Computed values

Task: estimate the PW91 result for ZnCo2Ge [Fm-3m].
Answer: D(E) averaged from about 0.2 eV below to about 0.2 eV above E_F 0.642 states/eV per atom, mean carrier speed at the Fermi energy 2.869 10⁵ m/s, spin polarization near E_F 41.00 % and max. atomic spin moment m_s 0.222 Bohr magnetons

Task: estimate the PBE result for NiCuAl2 [P4/mmm, No. 123].
Answer: D(E) averaged from about 0.2 eV below to about 0.2 eV above E_F 0.223 states/eV per atom and mean carrier speed at the Fermi energy 9.280 10⁵ m/s

Task: estimate the r2SCAN result for PdNi3Si4 [R3, No. 146].
Answer: D(E) averaged from about 0.2 eV below to about 0.2 eV above E_F 0.332 states/eV per atom

Q: What does r2SCAN give for IrMoO5 [Amm2, No. 38] (-1.6% (001) biaxial strain)?
A: The D(E) averaged from about 0.2 eV below to about 0.2 eV above E_F is 0.231 states/eV per atom, the ΔE vs. the undeformed cell is 12.97 meV/atom and the average in-plane stress (tensile positive) is -9.932 GPa.

Task: estimate the PBE result for TiTaC2 [R-3m, No. 166] (fixed ZrTaC2 cell).
Answer: D(E) averaged from about 0.2 eV below to about 0.2 eV above E_F 0.347 states/eV per atom and mean carrier speed at the Fermi energy 6.019 10⁵ m/s

Q: What does PBE give for TaN [P63/mmc]?
A: The D(E) averaged from about 0.2 eV below to about 0.2 eV above E_F is 0.260 states/eV per atom.

Q: What does WC give for SrPbRu2O6 [I-42m] (+2% biaxial strain in the (110) plane)?
A: The D(E) averaged from about 0.2 eV below to about 0.2 eV above E_F is 0.566 states/eV per atom, the spin polarization near E_F is -25.42 % and the max. atomic spin moment m_s is 1.013 Bohr magnetons.

Task: estimate the PBE result for Zr5C2N3 [C2/m, No. 12] (sheared by +3.6% between the [010] and [100] axes).
Answer: D(E) averaged from about 0.2 eV below to about 0.2 eV above E_F 0.252 states/eV per atom, ΔE vs. the undeformed cell 9.478 meV/atom and shear component of the stress tensor 6.745 GPa

Task: estimate the PBEsol+SOC result for a 2D sheet of TiSnSSe3.
Answer: D(E) averaged from about 0.2 eV below to about 0.2 eV above E_F 0.201 states/eV per atom

Task: estimate the PBEsol result for Ru3Rh [P-6m2] (-1% biaxial strain in the (0001) plane).
Answer: D(E) averaged from about 0.2 eV below to about 0.2 eV above E_F 0.832 states/eV per atom, mean carrier speed at the Fermi energy 5.547 10⁵ m/s, ΔE vs. the undeformed cell 5.890 meV/atom and average in-plane stress (tensile positive) -7.273 GPa

Task: estimate the PBEsol result for Pt7Cu [Fm-3m, No. 225].
Answer: D(E) averaged from about 0.2 eV below to about 0.2 eV above E_F 1.265 states/eV per atom

Q: What does PBE give for TaNbAsP [Imm2, No. 44] (remark: doubtful: the k-mesh, or the interpolation on it, may be too coarse)?
A: The D(E) averaged from about 0.2 eV below to about 0.2 eV above E_F is 0.150 states/eV per atom.

Task: estimate the PBEsol result for ZrTiMoC [P-6m2, No. 187].
Answer: D(E) averaged from about 0.2 eV below to about 0.2 eV above E_F 0.913 states/eV per atom

Task: estimate the AM05 result for ScNiZn [Cmcm, No. 63].
Answer: D(E) averaged from about 0.2 eV below to about 0.2 eV above E_F 0.606 states/eV per atom

Task: estimate the PBE result for HfMoN2 [P-3m1, No. 164] (-3% (10-10) biaxial strain).
Answer: D(E) averaged from about 0.2 eV below to about 0.2 eV above E_F 0.320 states/eV per atom, ΔE vs. the undeformed cell 41.43 meV/atom and average in-plane stress (tensile positive) -20.39 GPa

Task: estimate the PBE result for GeSi4C [Imm2, No. 44] (remark: doubtful).
Answer: D(E) averaged from about 0.2 eV below to about 0.2 eV above E_F 0.040 states/eV per atom